Calculated properties

GaIn5Te6, 2D sheet
functional: HSE03
remark: doubtful: it includes the strain energy of another functional's geometry
alloy formation energy referenced to the corresponding GaTe and InTe sheets: 6.423 meV atom⁻¹